DFT results

[r²SCAN+rVV10] Cs2KAlP2 (Ibam): shortest Al–P distance = 2.45 Å, shortest K–P distance = 3.18 Å, shortest Cs–P distance = 3.46 Å
[r2SCAN] Cs3NaRe6(CN)6Se8 (#31): shortest C–N distance = 1.17 Å, shortest Re–C distance = 2.09 Å, shortest Na–N distance = 2.49 Å, shortest Re–Se distance = 2.52 Å, shortest Cs–N distance = 3.14 Å
[r2SCAN] InAlTeO6 (#163): shortest Al–O distance = 1.90 Å, shortest Te–O distance = 1.92 Å, shortest In–O distance = 2.20 Å
[r2SCAN] yttrium gold germanide Y8AuGe5 (#82): shortest Y–Ge distance = 2.88 Å, shortest Y–Au distance = 2.91 Å
[r2SCAN] ScRu2Ga (Fm-3m): shortest Ru–Ga distance = 2.68 Å, shortest Sc–Ru distance = 2.68 Å
[r2SCAN] Sc-Ru-Sn compound Sc5Ru6Sn (#65): shortest Sc–Ru distance = 2.75 Å, shortest Ru–Sn distance = 2.76 Å
[r2SCAN] rubidium copper mercury fluoride Rb3Cu2HgF9 (#164): shortest Cu–F distance = 2.00 Å, shortest Hg–F distance = 2.29 Å, shortest Rb–F distance = 2.93 Å
[r²SCAN+rVV10] Ta3SCl7 (Cm): shortest Ta–S distance = 2.39 Å, shortest Ta–Cl distance = 2.40 Å
[r2SCAN] Ti2MnCoPt2Al2 (#115): shortest Co–Al distance = 2.61 Å, shortest Pt–Al distance = 2.61 Å, shortest Ti–Mn distance = 2.61 Å, shortest Ti–Pt distance = 2.61 Å
[r2SCAN] lanthanum platinum aluminum silicide La2PtAl6Si4 (#166): shortest Al–Si distance = 2.51 Å, shortest Pt–Al distance = 2.53 Å, shortest La–Si distance = 3.07 Å
[r2SCAN] TiPd2Zn (Pmmn): shortest Ti–Pd distance = 2.64 Å, shortest Pd–Zn distance = 2.67 Å
[r²SCAN+U+rVV10] RbCuCo2Br8 (P-3): shortest Co–Br distance = 2.36 Å, shortest Cu–Br distance = 2.52 Å, shortest Rb–Br distance = 3.67 Å